Task: estimate the LAK + Landauer transport result for B at the Σ5 (210)[001] symmetric tilt grain boundary in fcc Cu (interstitial, 3.5 solute atoms per nm²) (remark: the same calculation in r2SCAN missed its lab check on pure metals' clean boundaries; may not be converged).
Answer: solute-induced increase in specific grain boundary resistance 0.159 fΩ m², resistance-area product 0.304 fΩ m², mean electron reflectivity 26.0 % and Landauer G/A 0.8547 ×10¹⁵ S/m²

Q: What does PBEsol + Landauer transport give for S solute at an asymmetric Σ75 (3 -4 0)/(2 -11 10) boundary (θ = 52.2°) in BCC Mo (most stable arrangement found, 5.37 solute atoms per nm²) (remark: the same calculation in r2SCAN missed its lab check on pure metals' clean boundaries; the solute changed the boundary's structure; a lower structure may exist)?
A: The solute-induced increase in specific grain boundary resistance is 0.239 fΩ m², the resistance-area product is 1.14 fΩ m², the mean electron reflection probability for incidence from the (3 -4 0) grain is 58.5 %, the mean electron reflection probability for incidence from the (2 -11 10) grain is 57.9 % and the Landauer G/A is 0.5083 ×10¹⁵ S/m².

Task: estimate the LAK + Landauer transport result for Mg guest atoms at the symmetric (10-12)[1-210] tilt boundary of hcp Ru (occupying Ru lattice sites, 5.84 solutes per nm²) (remark: the same calculation in r2SCAN missed its lab check on pure metals' clean boundaries; may not be converged).
Answer: solute-induced increase in specific grain boundary resistance 0.349 fΩ m², resistance-area product 0.899 fΩ m², mean electron reflectivity 61.1 % and Landauer G/A 0.6799 ×10¹⁵ S/m²